Computed values

When the elementary step cyclo[CH$_2$CH$_2$CH$_2$CH$_2$CH$_2$CH$_2$CHCH]* → cyclo[CH$_2$CH$_2$CH$_2$CHCH$_2$CH$_2$CHCH]* + H* on the Rh(100) surface is calculated with harmonic transition-state theory on r2SCAN+rVV10//rev-vdW-DF2 (remark: the same calculation in rev-vdW-DF2 missed its lab check on barriers), the log₁₀ of the forward rate constant k$_f$ (s⁻¹) at 200 °C is 7.9, the log₁₀ of the forward rate constant k$_f$ (s⁻¹) at 300 °C is 8.7, the log₁₀ of the forward rate constant k$_f$ (s⁻¹) at 400 °C is 9.2, the log10 of the reverse rate constant in s⁻¹ at 300 °C, per site at unit coverages is 6.9 and the log₁₀ of the surface reaction probability per collision from the gas phase at 300 °C is 0.0. When HCOOH* → COOH* + H* on Cp-precovered Mo(110) (2.3 Cp/nm²) (periodic surface cell of 1.75 square nanometres) is calculated with harmonic transition-state theory on RPBE//rev-vdW-DF2 (remark: the barrier may be too high, as the path starts above the reactants' lowest state), the log₁₀ of the forward rate constant k$_f$ (s⁻¹) at 200 °C is 12.6 and the log₁₀ of the forward rate constant k$_f$ (s⁻¹) at 300 °C is 12.8. We ran harmonic transition-state theory on r2SCAN+rVV10//rev-vdW-DF2 on CHOH* dissociation into CH* and OH* on Ir(100) (remark: the same calculation in rev-vdW-DF2 missed its lab check on barriers) and found that its log₁₀ of the forward rate constant k$_f$ (s⁻¹) at 200 °C is 9.0, its log₁₀ of the forward rate constant k$_f$ (s⁻¹) at 300 °C is 9.6, its log₁₀ of the forward rate constant k$_f$ (s⁻¹) at 400 °C is 10.0 and its log10 of the reverse rate constant in s⁻¹ at 300 °C, per site at unit coverages is 0.4. When the reaction Ru(chd)* → Ru(cyclo[CH2CHCHCHCHCH])* + H* on Ru(10-15) precovered with 13.3 O per nm² (1.35 nm² cell, chd: 1,3-cyclohexadiene) is calculated with harmonic transition-state theory on rev-vdW-DF2 (remark: this method missed its lab check on clean surfaces' barriers; the layer rearranges into a higher form than its reference, and a lower one may exist; the barrier may be too high, as the path starts above the reactants' lowest state; the search may have missed a lower arrangement of the layer; the barrier may be too low, as DFT didn't follow the whole path), the log₁₀ of the forward rate constant k$_f$ (s⁻¹) at 200 °C is 5.7, the log₁₀ of the forward rate constant k$_f$ (s⁻¹) at 300 °C is 7.1, the log₁₀ of the forward rate constant k$_f$ (s⁻¹) at 400 °C is 8.1 and the log10 of the reverse rate constant in s⁻¹ at 300 °C, per site at unit coverages is 12.5.